DFT results

When Bi2(AsO5)(OH) (space group Cm) is calculated with r2SCAN, the E$_{g}$ (r2SCAN, no SOC) is 2.75 eV.